Calculated properties

Calculations on MoGeSi (space group I4mm) (-1.5% uniaxial strain along [001]) with DFT-PBEsol yield a strain energy of 4.210 meV/atom and a uniaxial stress (tension positive) of -6.424 GPa.

Calculations on TiMo6Al (space group Pm-3) (-3% uniaxial strain along [111]) with EAM (force field) yield a strain energy of 10.74 meV/atom and a uniaxial stress (tension positive) of -6.797 GPa.

With DFT-PBE, we obtain for Ba2ZrRuO6 (space group Fm-3m) (-3% biaxial strain in the (001) plane, other dimensions held) (remark: doubtful) a strain energy of 35.16 meV/atom.

With CHGNet 0.3.0 (machine-learned potential), we obtain for IrSi (space group P213) (+1% uniaxial strain along [001], other dimensions held) a strain energy of 0.673 meV/atom and a uniaxial stress (tension positive) of 1.639 GPa.

With EAM (force field), we obtain for CoNiCu2 (space group Pmm2) (+1% uniaxial strain along [001]) a strain energy of 0.643 meV/atom and a uniaxial stress (tension positive) of 1.770 GPa.

With SevenNet-0+D3(BJ) (machine-learned potential), we obtain for PbZrO3 (space group P4mm) (+2.4% biaxial strain in the (100) plane) a strain energy of 10.81 meV/atom and a mean in-plane stress σ∥ (positive = tensile) of 4.507 GPa.

With Stillinger-Weber (force field), we obtain for HgCdSeTe (space group Pmm2) (-3% biaxial strain in the (010) plane) a strain energy of 14.45 meV/atom and a mean in-plane stress σ∥ (positive = tensile) of -2.518 GPa.

With DFT-PBEsol, we obtain for ordered Ga0.5Al1.5O3 (space group R3) (+1.5% biaxial strain in the (11-20) plane) a strain energy of 5.309 meV/atom and a mean in-plane stress σ∥ (positive = tensile) of 6.605 GPa.

With SevenNet-0 (machine-learned potential), we obtain for InS (space group I4/mcm) (+1.5% uniaxial strain along [001]) a strain energy of 1.075 meV/atom and a uniaxial stress (tension positive) of 0.891 GPa.

With DFT-r2SCAN, we obtain for HfZr2TiO8 (space group Cm) (-0.75% biaxial strain in the (010) plane) a strain energy of 1.828 meV/atom and a mean in-plane stress σ∥ (positive = tensile) of -2.672 GPa.

Calculations on ordered Sn0.5Ge0.25Si0.25 (space group Pm) (-1% uniaxial strain along [001]) with DFT-PBE yield a strain energy of 0.993 meV/atom and a uniaxial stress (tension positive) of -1.011 GPa.

Calculations on ordered Si0.5Sn0.5 (space group C2/c) (+1% biaxial strain in the (001) plane) with DFT-PBE yield a strain energy of 1.638 meV/atom and a mean in-plane stress σ∥ (positive = tensile) of 0.951 GPa.

With Stillinger-Weber (force field), we obtain for a 2D form of ordered W0.5Mo0.5S2 (+3.2% uniaxial strain along a shortest lattice vector, other dimensions held) a strain energy of 9.950 meV/atom and an in-plane uniaxial stress (+ tensile, − compressive) of 3.426 N/m.

With PET-OMAD-S (machine-learned potential), we obtain for Ta2WMo2C5 (space group P3m1) (+3% biaxial strain in the (0001) plane) a strain energy of 34.31 meV/atom and a mean in-plane stress σ∥ (positive = tensile) of 16.55 GPa.

With DFT-r2SCAN, we obtain for LaPt5 (space group P6/mmm) (-1.6% uniaxial strain along [1-100]) a strain energy of 2.970 meV/atom and a uniaxial stress (tension positive) of -3.254 GPa.

Calculations on Te (space group Pm-3m) (-2% uniaxial strain along [110]) with rSCAN (remark: doubtful) yield a strain energy of 0.975 meV/atom.

With EAM (force field), we obtain for CoAg2Cu (space group R3m) (-3% uniaxial strain along [0001], other dimensions held) a strain energy of 9.236 meV/atom and a uniaxial stress (tension positive) of -7.063 GPa.

Calculations on ZnGeN2 (space group R-3m) (+1.5% biaxial strain in the (10-10) plane) with PET-OMAD-S (machine-learned potential) yield a strain energy of 5.590 meV/atom and a mean in-plane stress σ∥ (positive = tensile) of 5.889 GPa.

Calculations on ZB GaAs (+1.2% biaxial strain in the (110) plane) with DFT-PBE yield a strain energy of 2.591 meV/atom and a mean in-plane stress σ∥ (positive = tensile) of 1.515 GPa.

With DFT-PBEsol, we obtain for GeSi2 (space group C2/m) (-1.5% biaxial strain in the (001) plane) a strain energy of 5.309 meV/atom and a mean in-plane stress σ∥ (positive = tensile) of -2.731 GPa.

Calculations on NaLiCo2O4 (space group Pmm2) (-2.4% uniaxial strain along [001], other dimensions held) with DFT-PBEsol yield a strain energy of 1.767 meV/atom and a uniaxial stress (tension positive) of -1.960 GPa.

With DFT-PBEsol, we obtain for KLaTe2 (space group R-3m) (-1% uniaxial strain along [1-100]) a strain energy of 0.512 meV/atom and a uniaxial stress (tension positive) of -0.381 GPa.

Calculations on SnGeO2 (space group P4/nmm) (-1.5% biaxial strain in the (001) plane) with rVV10 yield a strain energy of 4.547 meV/atom and a mean in-plane stress σ∥ (positive = tensile) of -2.908 GPa.

Calculations on CsRbO (space group F-43m) (-0.5% biaxial strain in the (001) plane) with DFT-PBE yield a strain energy of 0.278 meV/atom and a mean in-plane stress σ∥ (positive = tensile) of -0.303 GPa.